First-principles data

| compound | space group | functional | remark | alloy formation enthalpy from the Amm2 parent compounds Ir₅Co and Ir₅Ni [meV per atom] |
|---|---|---|---|---|
| Ir10CoNi | Cm | r2SCAN | doubtful: it includes the strain energy of another functional's geometry | 0.422 |